Simulation summary

According to r2SCAN+U, a random alloy of Ni0.667Mg0.333Ta2O6 (P42/mnm) has a mixing energy of 0.0 meV/atom, an interaction parameter of -0.001 eV per shared site, a net spin moment of 0.00 μB/atom, a density of 8.21 g/cm³ and a volume above Vegard's law of 0.0 %.
At the DFT (r2SCAN) level, a randomly mixed alloy of Zr0.5Hf0.5C (Fm-3m) shows a mixing energy of 3.2 meV/atom, an interaction parameter of 0.025 eV per shared site, a density of 9.54 g/cm³ and a volume above Vegard's law of 0.0 %.
According to DFT (r2SCAN), a randomly mixed alloy of Y0.767Sc0.233Se (Fm-3m) has a mixing energy of 11.5 meV/atom, an interaction parameter of 0.128 eV per shared site, a density of 5.65 g/cm³ and a volume above Vegard's law of 0.6 %.
According to DFT (r2SCAN), a random alloy of Zr0.938Cr0.062O2 (P21/c) has a mixing energy of 15.4 meV/atom, an interaction parameter of 0.790 eV per shared site, a net spin moment of 0.04 μB/atom, a density of 5.71 g/cm³ and a volume above Vegard's law of 0.9 %.
At the DFT (r2SCAN) level, a randomly mixed alloy of Nb0.75Cr2.25B4 (Immm) shows a mixing energy of 58.2 meV/atom, an interaction parameter of 0.724 eV per shared site, a density of 6.18 g/cm³ and a volume above Vegard's law of 1.1 %.
At the DFT (r2SCAN) level, a random alloy of SrGa2Al2O7 (C2/c) shows a mixing energy of 3.0 meV/atom, an interaction parameter of 0.036 eV per shared site, a density of 3.98 g/cm³ and a volume above Vegard's law of 0.0 %.
At the r2SCAN+rVV10 level, a random alloy of AlSb0.745P0.255 (F-43m) shows a mixing energy of 39.4 meV/atom, an interaction parameter of 0.416 eV per shared site, a density of 3.91 g/cm³ and a volume above Vegard's law of -0.5 %.
According to DFT (r2SCAN), a random alloy of AuAlGa (Fm-3m) has a mixing energy of 5.8 meV/atom, an interaction parameter of 0.035 eV per shared site, a density of 8.87 g/cm³ and a volume above Vegard's law of -0.9 %.
According to DFT (r2SCAN), a randomly mixed alloy of Mg0.892Ca0.108O (Fm-3m) has a mixing energy of 48.9 meV/atom, an interaction parameter of 1.018 eV per shared site, a density of 3.56 g/cm³ and a volume above Vegard's law of 0.9 %.
According to DFT (r2SCAN), a random alloy of C0.969Si0.031 (Fd-3m) has a mixing energy of 116.3 meV/atom, an interaction parameter of 3.899 eV per shared site, a density of 3.51 g/cm³ and a volume above Vegard's law of 0.0 %.
At the DFT (r2SCAN) level, a randomly mixed alloy of Ge1.5Si0.5ON2 (Cmc21) shows a mixing energy of 6.3 meV/atom, an interaction parameter of 0.084 eV per shared site, a density of 4.18 g/cm³ and a volume above Vegard's law of -0.2 %.
At the DFT (r2SCAN) level, a random alloy of La0.2Ca0.8Mg2Ni9 (R-3m) shows a mixing energy of 0.6 meV/atom, an interaction parameter of 0.045 eV per shared site, a net spin moment of 0.31 μB/atom, a density of 6.71 g/cm³ and a volume above Vegard's law of 0.0 %.
According to r2SCAN+rVV10, a randomly mixed alloy of Cr0.25Sb1.75S3 (P1) (remark: The cell didn't keep the structure that is given, since its atoms moved up to 1.2 Å from their sites, so its values are those of a distorted form) has a mixing energy of 33.7 meV/atom, an interaction parameter of 0.771 eV per shared site, a net spin moment of 0.15 μB/atom, a density of 4.36 g/cm³ and a volume above Vegard's law of 2.2 %.
At the DFT (r2SCAN) level, a randomly mixed alloy of ScLuO3 (Ia-3) shows a mixing energy of 14.9 meV/atom, an interaction parameter of 0.149 eV per shared site, a density of 6.91 g/cm³ and a volume above Vegard's law of 0.1 %.
According to DFT (r2SCAN), a randomly mixed alloy of Ti3Al0.5Ge0.5C2 (P63/mmc) has a mixing energy of -5.9 meV/atom, an interaction parameter of -0.142 eV per shared site, a density of 4.84 g/cm³ and a volume above Vegard's law of -0.2 %.
At the DFT (r2SCAN) level, a randomly mixed alloy of Nb0.524Mo0.476Si2 (P6222) shows a mixing energy of 9.5 meV/atom, an interaction parameter of 0.114 eV per shared site, a net spin moment of 0.00 μB/atom, a density of 5.98 g/cm³ and a volume above Vegard's law of -0.1 %.
At the DFT (r2SCAN) level, a random alloy of Ti3Al0.75Ga0.25 (P63/mmc) shows a mixing energy of 0.6 meV/atom, an interaction parameter of 0.013 eV per shared site, a density of 4.57 g/cm³ and a volume above Vegard's law of 0.0 %.
At the DFT (r2SCAN) level, a randomly mixed alloy of ScGa0.5Ge0.5 (Cmcm) shows a mixing energy of -22.1 meV/atom, an interaction parameter of -0.177 eV per shared site, a net spin moment of 0.00 μB/atom, a density of 4.96 g/cm³ and a volume above Vegard's law of -0.1 %.
According to DFT (r2SCAN), a random alloy of La2Cu0.25Pd0.75O4 (I4/mmm) has a mixing energy of -11.4 meV/atom, an interaction parameter of -0.424 eV per shared site, a net spin moment of 0.00 μB/atom, a density of 6.96 g/cm³ and a volume above Vegard's law of 1.2 %.
At the DFT (r2SCAN) level, a randomly mixed alloy of ZrS0.125O1.875 (P21/c) shows a mixing energy of 71.4 meV/atom, an interaction parameter of 1.828 eV per shared site, a density of 5.68 g/cm³ and a volume above Vegard's law of -0.5 %.
According to DFT (r2SCAN), a random alloy of Fe0.233Ta0.767B (Cmcm) has a mixing energy of 99.6 meV/atom, an interaction parameter of 1.114 eV per shared site, a net spin moment of 0.30 μB/atom, a density of 12.58 g/cm³ and a volume above Vegard's law of 2.9 %.
At the DFT (r2SCAN) level, a randomly mixed alloy of Mo0.375In0.625N (P63mc) (remark: The cell didn't keep the structure that is given, since its atoms moved up to 1.7 Å from their sites and it was strained by 5%, so its values are those of a distorted form) shows a mixing energy of 110.7 meV/atom, an interaction parameter of 0.945 eV per shared site, a net spin moment of 0.04 μB/atom, a density of 6.88 g/cm³ and a volume above Vegard's law of 4.4 %.
At the DFT (r2SCAN) level, a random alloy of Sr0.75Ba0.25NbO3 (Pm-3m) shows a mixing energy of 0.6 meV/atom, an interaction parameter of 0.016 eV per shared site, a density of 6.01 g/cm³ and a volume above Vegard's law of -0.1 %.
According to DFT (r2SCAN), a random alloy of Sn0.933Si0.067 (Fd-3m) has a mixing energy of 30.0 meV/atom, an interaction parameter of 0.481 eV per shared site, a density of 5.48 g/cm³ and a volume above Vegard's law of -0.1 %.
At the DFT (r2SCAN) level, a randomly mixed alloy of Ti0.881Ge0.119O2 (P42/mnm) shows a mixing energy of 8.4 meV/atom, an interaction parameter of 0.240 eV per shared site, a density of 4.45 g/cm³ and a volume above Vegard's law of 0.3 %.
At the r2SCAN+rVV10 level, a randomly mixed alloy of Bi0.25Sb0.75Te (P-3m1) shows a mixing energy of 0.7 meV/atom, an interaction parameter of 0.008 eV per shared site, a density of 6.80 g/cm³ and a volume above Vegard's law of 0.2 %.
According to r2SCAN+U, a randomly mixed alloy of Ga1.25V0.75O3 (C2/c) has a mixing energy of 17.2 meV/atom, an interaction parameter of 0.184 eV per shared site, a density of 5.83 g/cm³ and a volume above Vegard's law of 0.4 %.
According to r2SCAN+rVV10, a randomly mixed alloy of Ba0.745Pb0.255S (Fm-3m) has a mixing energy of 9.9 meV/atom, an interaction parameter of 0.105 eV per shared site, a density of 5.00 g/cm³ and a volume above Vegard's law of 0.5 %.
According to DFT (r2SCAN), a randomly mixed alloy of ScRuMn (P63/mmc) has a mixing energy of -72.5 meV/atom, an interaction parameter of -0.435 eV per shared site, a density of 6.85 g/cm³ and a volume above Vegard's law of -1.2 %.
At the r2SCAN+rVV10 level, a randomly mixed alloy of HfSe1.519S0.481 (P-3m1) shows a mixing energy of 1.9 meV/atom, an interaction parameter of 0.016 eV per shared site, a density of 7.06 g/cm³ and a volume above Vegard's law of 0.4 %.
At the DFT (r2SCAN) level, a randomly mixed alloy of Hf0.5Sc0.5CoGe (Pnma) shows a mixing energy of 3.7 meV/atom, an interaction parameter of 0.044 eV per shared site, a net spin moment of 0.20 μB/atom, a density of 8.86 g/cm³ and a volume above Vegard's law of -0.4 %.
At the DFT (r2SCAN) level, a random alloy of Mg1.476Mn0.524Si (Fm-3m) shows a mixing energy of 41.8 meV/atom, an interaction parameter of 0.324 eV per shared site, a density of 2.55 g/cm³ and a volume above Vegard's law of 1.1 %.